At the r2SCAN meta-GGA level, CsReO4 (Pnma) shows a rigidity modulus of 7.5 GPa, a Young's modulus of elasticity of 19.4 GPa, a transverse contraction ratio of 0.30, a theoretical density of 5.15 g/cm^3, a bulk modulus of 15.8 GPa and a universal anisotropy index (5G_V/G_R + K_V/K_R − 6) of 0.56. Experiment gives it a density of 4.99 g/cm³ (orthorhombic H0_4).